DFT results

Compound, Symmetry, Case, observed, Functional, Result
GeSi2, C2/m, under uniaxial strain of +1.2% in the [100] direction, -, Tersoff (force field), lowest optical phonon at the zone centre (negative if imaginary) 152.7 cm⁻¹
orthorhombic tridymite (silicon dioxide), C2221, +2.4% biaxial strain parallel to (001), "unstrained SiO2 (amorphous): electronic permittivity = 2.25; unstrained SiO2 (amorphous, fused quartz): refractive index = 1.46 (visible)", DFT (PBE), lowest optical phonon at the zone centre (negative if imaginary) 39.36 cm⁻¹; mean electronic relative permittivity 2.139; long-wavelength refractive index (mean over directions) 1.463